Calculated properties

AlTaO4 in Cmc21, +0.75% biaxial strain in the (001) plane by DFT-PBEsol -> energy difference ΔE with respect to the unstrained lattice 1.290 meV atom⁻¹, mean in-plane stress σ∥ (positive = tensile) 2.316 GPa
Ni2GeSi in Pmc21, +3% uniaxial strain along [100] by DFT-PBEsol -> length of lattice vector a 3.489 Å, b-axis length 5.557 Å, c 5.167 Å, volumetric mass density 7.231 g cm⁻³, average nearest-neighbor distance 2.294 Å, shortest Ge–neighbor distance in the first coordination shell 2.318 Å
hexagonal Tl3I2Br in P-6m2 by DFT-PBE -> volumetric mass density 6.105 g cm⁻³, average nearest-neighbor distance 3.483 Å, length of lattice vector a 4.805 Å, c 12.88 Å, mean I-site bond distance (CN = 6) 3.559 Å
tetragonal hafnium titanate (HfTiO4) in I-4m2, +2.4% biaxial strain parallel to (001), zero out-of-plane strain by MACE-MPA-0 (machine-learned potential) -> softest optical mode frequency at q = 0 (negative if unstable) -229.7 cm^-1
orthorhombic In3GaSb3As in Amm2 by DFT-r2SCAN -> V/N 32 Å^3/atom
tetragonal IrCuAl2 in P4/mmm, biaxially strained by -1% in the (100) plane by PET-OMat-S (machine-learned potential) (remark: without LO-TO splitting) -> highest-frequency Γ mode without LO–TO splitting 375 cm^-1
K4OI2 in I4/mmm, +2% biaxial strain in the (100) plane by DFT-PBE -> V/N 38 Å^3/atom
orthorhombic HfNiSi2 in Pmm2 by DFT-PBE (remark: doubtful: it includes the strain energy of another functional's geometry) -> formation energy -0.4 eV atom⁻¹